Calculated properties

| compound | system | method | remark | result |
|---|---|---|---|---|
| neutral Ga–As bond hydrolysis in Ga(OH)2(H2O)–AsH2 (GaAs cluster model) in water | hydrolyzed in pure water, 3 more waters included explicitly | DLPNO-CCSD(T)/CBS//B3LYP-D4 plus ωB97M-V/SMD solvation | this method missed its lab check; includes the metal's uptake of water; the metal may hold too few waters | free energy of the pre-reaction complex with respect to the isolated reactants at 25 °C 4.7 kJ mol⁻¹; G(product complex) − G(separated reactants) at 25 °C 12.7 kJ mol⁻¹ |
| H3O⁺-assisted aqueous hydrolysis of the Y-O bond in the Y silicate cluster Y(OH)2(H2O)-OSi(OH)3 | 3 extra explicit H2O, [etchant] = 1 M, hydrolysis pathway | r2SCAN-D4/SMD//B3LYP-D4 | this method missed its lab check; includes the metal's uptake of water; the metal may hold too few waters; forms with a further bridge, which can be much lower, were left out | free energy of the pre-reaction complex with respect to the isolated reactants at 25 °C -98.8 kJ mol⁻¹; G(product complex) − G(separated reactants) at 25 °C -84.9 kJ mol⁻¹ |
| Si–O bond-breaking reaction of H3PO4 with the aluminum silicate cluster SiF3-OAl(OH)2(H2O) in water | associative attack at 1 molar etchant, with 3 more water molecules included explicitly | LC-ωPBE-D3(BJ)/SMD//B3LYP-D4 | this method missed its lab check; includes the metal's uptake of water; the metal may hold too few waters; forms with a further bridge, which can be much lower, were left out | free energy of the pre-reaction complex with respect to the isolated reactants at 25 °C -23.3 kJ mol⁻¹; relative Gibbs energy of TS1 (Si-O bond forming and H transfer, 25 °C, separated reactants taken as zero) 3.1 kJ mol⁻¹; ΔG for forming the first intermediate, an adduct, from the separate reactants at 25 °C -34.0 kJ mol⁻¹; ΔG‡ of TS2 (2 H transfers) measured from the separated reactants at 25 °C 2.6 kJ mol⁻¹; free energy of intermediate 2 (an adduct) with respect to the isolated reactants at 25 °C -12.5 kJ mol⁻¹; TS3 free energy referenced to the free reactants (Si-O bond making, 25 °C) -6.5 kJ mol⁻¹ |
| Si–Si backbond rupture by NH2O⁻ in an aqueous medium at a Si(100) site modeled as Si(OH)F-Si on an edge of a Si10 cage with H termination | associative attack at 1 molar etchant, with 3 more water molecules included explicitly | r2SCAN-D4/SMD//B3LYP-D4 | this method missed its lab check | free energy of the pre-reaction complex with respect to the isolated reactants at 25 °C -35.8 kJ mol⁻¹; relative Gibbs energy of TS1 (Si-O bond forming and H transfer, 25 °C, separated reactants taken as zero) -13.9 kJ mol⁻¹; ΔG for forming the first intermediate, an adduct, from the separate reactants at 25 °C -36.4 kJ mol⁻¹; ΔG‡ of TS2 (Si–Si scission, 25 °C) measured from the separated reactants -17.8 kJ mol⁻¹; Gibbs free energy of the second intermediate (bond cleaved, new group on the central atom) relative to the separated reactants at 25 °C -30.6 kJ mol⁻¹; Gibbs free energy of TS3 (H transfer) relative to the separated reactants at 25 °C -36.5 kJ mol⁻¹ |